Simulation summary

Q: What does SCAN give for RuCo in Pm-3m (remark: doubtful)?
A: The volume is 12.4 Å³ per atom.

Task: estimate the r²SCAN result for ordered HgSe0.4Te0.6 in R3m (+3% biaxial strain in the (001) plane).
Answer: volume 34.2 Å³ per atom